When a substitutional chromium impurity at the hafnium site in monoclinic hafnium dioxide (charge 0, spin 1, about C1 symmetry, nucleus: Hf with 7 O at 2.03 to 2.24 Å, 3.09 Å from the atom with the most spin) is calculated with DFT-HSE06 (remark: hardly checked against measurements for such a metal; the isotropic part lacks core polarization), the smallest-magnitude principal value of the ¹⁷⁷Hf hyperfine tensor is 13.3 MHz, the intermediate-magnitude principal value of the ¹⁷⁷Hf hyperfine tensor is 13.9 MHz and the principal component of A(¹⁷⁷Hf) with the largest absolute value is 15.7 MHz.